Computed values

r²SCAN gives thallium bismuth telluride (#166) a G of 14 GPa and an E of 36 GPa.
r²SCAN gives RuBa3O5 (#58) (nonmagnetic calculation) a mean atomic volume of 16.4 Å3/atom.
r²SCAN predicts that Zr2SiN4 (#11) has a calculated density of 5.13 g cm⁻³ and a crystal binding energy relative to isolated atoms of 6.60 eV atom⁻¹.
r2SCAN+rVV10 gives SnF3 (#11) a mean atomic volume of 15.9 Å3/atom.